First-principles data

ZrBr2 + Br channel of gas-phase ZrBr3 dissociation by B2GP-PLYP-D3(BJ)//ωB97X-D3(BJ) (remark: not checked against measurements) => bond dissociation energy (BDE) at 0 K 4.64 eV
unimolecular gas-phase decomposition of Ga(OAc)2 to Ga(OAc) + OAc by ωB97M-V//ωB97X-D3(BJ) (remark: not checked against measurements) => bond dissociation energy (BDE) at 0 K 2.30 eV
the gas-phase dissociation SbOBr3 → SbBr3 + O by B2GP-PLYP-D3(BJ)//ωB97X-D3(BJ) (remark: not checked against measurements) => bond dissociation energy (BDE) at 0 K 2.38 eV
unimolecular gas-phase decomposition of BH2(NCO) to BH2 + NCO by CCSD(T)//ωB97X-D3(BJ) (remark: not checked against measurements) => bond dissociation energy (BDE) at 0 K 5.87 eV
SiCl(OSiH3) + Cl channel of gas-phase SiCl2(OSiH3) dissociation by ωB97M-V//ωB97X-D3(BJ) (remark: not checked against measurements) => bond dissociation energy (BDE) at 0 K 2.63 eV
gas-phase dissociation TiCp(NMe2)3 → Ti(NMe2)3 + Cp by r2SCAN-D4//ωB97X-D3(BJ) (remark: not checked against measurements) => bond dissociation energy (BDE) at 0 K 3.36 eV
gas-phase dissociation TiCpBr → TiCp + Br by r2SCAN-D4//ωB97X-D3(BJ) (remark: not checked against measurements; a ground state's spin is unsure) => bond dissociation energy (BDE) at 0 K 4.92 eV
GeHF + Cl channel of gas-phase GeHFCl dissociation by CCSD(T)//ωB97X-D3(BJ) (remark: not checked against measurements) => bond dissociation energy (BDE) at 0 K 2.50 eV
gas-phase dissociation Ge(OH)(acac) → Ge(OH) + acac, acac: acetylacetonato by r2SCAN-D4//ωB97X-D3(BJ) (remark: not checked against measurements) => bond dissociation energy (BDE) at 0 K 4.05 eV
gas-phase dissociation MoO2Cl(NEt2) → MoOCl(NEt2) + O by B2GP-PLYP-D3(BJ)//ωB97X-D3(BJ) (remark: not checked against measurements; a ground state's spin is unsure) => bond dissociation energy (BDE) at 0 K 6.90 eV
MoS + O channel of gas-phase MoOS dissociation by PBE0-D3(BJ)//ωB97X-D3(BJ) (remark: not checked against measurements) => bond dissociation energy (BDE) at 0 K 6.04 eV
unimolecular gas-phase decomposition of GeCl2(OH) to GeCl2 + OH by r2SCAN-D4//ωB97X-D3(BJ) (remark: not checked against measurements) => bond dissociation energy (BDE) at 0 K 2.30 eV
the gas-phase dissociation SiH2Me2 → SiHMe2 + H by CCSD(T)//ωB97X-D3(BJ) (remark: not checked against measurements) => bond dissociation energy (BDE) at 0 K 3.98 eV
gas-phase dissociation Ni(EtCp) → Ni + EtCp by ωB97M-V//ωB97X-D3(BJ) (remark: not checked against measurements; unsure, as CCSD(T) disagrees) => bond dissociation energy (BDE) at 0 K 2.81 eV
gas-phase dissociation MoCl2(PMe3) → MoCl(PMe3) + Cl by B2GP-PLYP-D3(BJ)//ωB97X-D3(BJ) (remark: not checked against measurements) => bond dissociation energy (BDE) at 0 K 4.10 eV
unimolecular gas-phase decomposition of Fe(CO)2(NO) to Fe(CO)(NO) + CO by r2SCAN-D4//ωB97X-D3(BJ) (remark: not checked against measurements) => bond dissociation energy (BDE) at 0 K 1.74 eV
CBrI2 + H channel of gas-phase CHBrI2 dissociation by CCSD(T)//ωB97X-D3(BJ) (remark: not checked against measurements) => bond dissociation energy (BDE) at 0 K 3.89 eV
unimolecular gas-phase decomposition of CuCl(CO) to CuCl + CO by CCSD(T)//ωB97X-D3(BJ) (remark: not checked against measurements) => bond dissociation energy (BDE) at 0 K 1.89 eV
the gas-phase dissociation EtSH → C2H5 + SH, parent molecule: ethanethiol by PBE0-D3(BJ)//ωB97X-D3(BJ) (remark: not checked against measurements) => bond dissociation energy (BDE) at 0 K 3.06 eV
gas-phase dissociation GeCl3(NEt2) → GeCl2(NEt2) + Cl by PBE0-D3(BJ)//ωB97X-D3(BJ) (remark: not checked against measurements) => bond dissociation energy (BDE) at 0 K 3.68 eV
gas-phase dissociation AsHMe2 → AsHMe + CH3 by PBE0-D3(BJ)//ωB97X-D3(BJ) (remark: not checked against measurements) => bond dissociation energy (BDE) at 0 K 2.66 eV
gas-phase dissociation Ti(OMe)3(SMe) → Ti(OMe)3 + SMe by r2SCAN-D4//ωB97X-D3(BJ) (remark: not checked against measurements) => bond dissociation energy (BDE) at 0 K 3.05 eV
the gas-phase dissociation AlH2(AsH3) → AlH2 + AsH3 by B2GP-PLYP-D3(BJ)//ωB97X-D3(BJ) (remark: not checked against measurements) => bond dissociation energy (BDE) at 0 K 0.45 eV
the gas-phase dissociation SO2Cl → SO2 + Cl by ωB97M-V//ωB97X-D3(BJ) (remark: not checked against measurements) => bond dissociation energy (BDE) at 0 K 0.42 eV
BiCl + Cl channel of gas-phase BiCl2 dissociation by r2SCAN-D4//ωB97X-D3(BJ) (remark: not checked against measurements) => bond dissociation energy (BDE) at 0 K 2.81 eV
the gas-phase dissociation SiBr2I2 → SiBrI2 + Br by ωB97M-V//ωB97X-D3(BJ) (remark: not checked against measurements) => bond dissociation energy (BDE) at 0 K 3.63 eV
CrO(OH) + O channel of gas-phase CrO2(OH) dissociation by B2GP-PLYP-D3(BJ)//ωB97X-D3(BJ) (remark: not checked against measurements; the double hybrid and the other functionals disagree; spin-contaminated) => bond dissociation energy (BDE) at 0 K 3.72 eV
AlH2(C2H4) + H channel of gas-phase AlH3(C2H4) dissociation by CCSD(T)//ωB97X-D3(BJ) (remark: not checked against measurements) => bond dissociation energy (BDE) at 0 K 2.90 eV
the gas-phase dissociation AlMe2(SiCl3) → AlMe2 + SiCl3 by r2SCAN-D4//ωB97X-D3(BJ) (remark: not checked against measurements) => bond dissociation energy (BDE) at 0 K 2.93 eV
IrH2 + O channel of gas-phase Ir(O)H2 dissociation by r2SCAN-D4//ωB97X-D3(BJ) (remark: not checked against measurements) => bond dissociation energy (BDE) at 0 K 4.95 eV
gas-phase fragmentation of W(PH3) into atomic tungsten and PH3 by PBE0-D3(BJ)//ωB97X-D3(BJ) (remark: not checked against measurements; includes a large, rough spin-orbit shift; a ground state's spin is unsure; the neutral has a lower form) => bond dissociation energy (BDE) at 0 K 0.68 eV
the gas-phase dissociation SbH2(OEt) → SbH(OEt) + H by r2SCAN-D4//ωB97X-D3(BJ) (remark: not checked against measurements) => bond dissociation energy (BDE) at 0 K 2.67 eV